Simulation summary

Formula & Space group & Method & Modulus of rigidity (Hill average) [GPa] & Hill-averaged Young's modulus [GPa] & VRH Poisson's ratio & Polycrystalline longitudinal elastic wave velocity vl [km s⁻¹] & Isotropic aggregate VS [km s⁻¹] & Elastic-constant Debye temperature TD [K] \\
\hline
TiNbFe & Imma, no. 74 & PET-OMat-S (machine-learned potential) & 60.35 & 161.6 & 0.339 & 5.963 & 2.945 & 393.6 \\